DFT results

Cs2KHSe2O8 (space group C2/m) by HSE06 → average nearest-neighbor distance around Cs (CN = 9) 3.245 Å, average nearest-neighbor distance around K (CN = 9) 3.042 Å
Cs1 H1 K2 O8 Se2 (space group Cm, No. 8) by HSE06 → average nearest-neighbor distance around Cs (CN = 9) 3.176 Å, average nearest-neighbor distance around K (CN = 9) 3.052 Å